DFT-r2SCAN gives As2 Cs1 Ir2 (I4/mmm) a field gradient Vzz (Cs) of -9.52 ×10²¹ V/m², a field gradient's asymmetry (Cs) of 0.00, a quadrupole coupling size (Cs) of 0.790 MHz, a highest NQR line (Cs) of 0.169 MHz, a field gradient Vzz (As) of -7.29 ×10²¹ V/m² and a field gradient's asymmetry (As) of 0.00.